When the (130) surface of Y5GeS4 in I4/m is calculated with PBEsol, the specific surface energy is 0.74 J m-2. When the (110) surface of BiGeO4 in I41/a is calculated with r²SCAN+rVV10, the specific surface energy is 0.65 J m-2. We ran r²SCAN+rVV10 on the (01-11) surface of SnTe2 in P-3m1 and found that its specific surface energy is 0.34 J m-2. When the (11-1) surface of TlSb3S5 in P21/c is calculated with r²SCAN+rVV10, the specific surface energy is 0.26 J m-2. We ran r²SCAN+D4 on the (11-26) surface of Zr in R-3m and found that its specific surface energy is 1.85 J m-2. In experiments on Zr (α (hcp), P63/mmc), the mean surface energy is 1.9 J/m². When the (0001) surface of InBiS2 in R-3m is calculated with r²SCAN+rVV10, the specific surface energy is 0.26 J m-2. We ran r2SCAN on the (100) surface of PdMg5Si in P4/mmm and found that its specific surface energy is 0.85 J m-2. We ran r2SCAN on the (111) surface of Zn3Pd in I4/mmm and found that its specific surface energy is 1.27 J m-2. We ran r²SCAN+rVV10 on the (10-2) surface of PoSe3 in P21/m (remark: perhaps lowered by a distortion) and found that its specific surface energy is 0.19 J m-2. We ran r2SCAN on the (001) surface of Bi3BaO4SeI in Pm and found that its specific surface energy is 0.26 J m-2. When the (311) surface of ordered Hf0.5Ti0.5Ta2O4N2 in P21 is calculated with r2SCAN, the specific surface energy is 1.47 J m-2. We ran r2SCAN on the (110) surface of Zr4ScN4 in I4/m and found that its specific surface energy is 2.13 J m-2. We ran r2SCAN on the (112) surface of DyPaNi2B8 in Pmc21 (no spin) and found that its specific surface energy is 2.19 J m-2. We ran r2SCAN on the (111) surface of Ga5Ta10GeC2 in Amm2 and found that its specific surface energy is 2.50 J m-2. When the (103) surface of ordered Ta0.5Nb0.5N in Pm is calculated with r2SCAN, the specific surface energy is 2.89 J m-2. When the (130) surface of ZnTl2Te2 in Ibam is calculated with r2SCAN, the specific surface energy is 0.16 J m-2. When the (111) surface of PF3 in Pnma is calculated with r²SCAN+rVV10 (remark: perhaps lowered by a distortion), the specific surface energy is 0.07 J m-2. When the (10-17) surface of Al5BO5 in R3 is calculated with r2SCAN (remark: may be polar), the specific surface energy is 1.56 J m-2. We ran r²SCAN+rVV10 on the (2-1-12) surface of Cd5P2I4 in P31m (remark: perhaps lowered by a distortion) and found that its specific surface energy is 0.39 J m-2. When the (010) surface of Al2InSb3 in Cc is calculated with r²SCAN+rVV10, the specific surface energy is 0.66 J m-2. We ran r2SCAN on the (110) surface of Al4CoFe2Mn in P4/mmm and found that its specific surface energy is 1.89 J m-2. We ran r2SCAN on the (11-20) surface of Ga2CuAgO4 in P-6m2 and found that its specific surface energy is 1.14 J m-2. We ran r²SCAN+rVV10 on the (0001) surface of Ge3Se4 in R-3m and found that its specific surface energy is 0.18 J m-2. When the (100) surface of ordered Ta0.75Nb0.25C in Pm-3m is calculated with r2SCAN, the specific surface energy is 1.61 J m-2. When the (112) surface of NbScB4 in Immm is calculated with r2SCAN, the specific surface energy is 2.86 J m-2. We ran r2SCAN on the (10-11) surface of BaGe3 in P63/mmc and found that its specific surface energy is 0.40 J m-2. When the (310) surface of β-MnO2 is calculated with r2SCAN (remark: may be polar), the specific surface energy is 1.56 J m-2. When the (10-12) surface of Bi2PTe3I3 in P31m is calculated with r²SCAN+rVV10 (remark: perhaps lowered by a distortion), the specific surface energy is 0.31 J m-2. When the (010) surface of M-TaYO4 in C2/c is calculated with r2SCAN, the specific surface energy is 0.80 J m-2. When the (113) surface of Mn3Sr4O10 in Cmce is calculated with r²SCAN+U, the specific surface energy is 1.05 J m-2. We ran r²SCAN+rVV10 on the (01-12) surface of Li3YSb2 in P-3m1 and found that its specific surface energy is 0.74 J m-2. We ran r²SCAN+rVV10 on the (211) surface of LiIn2S4 in Fd-3m and found that its specific surface energy is 0.28 J m-2.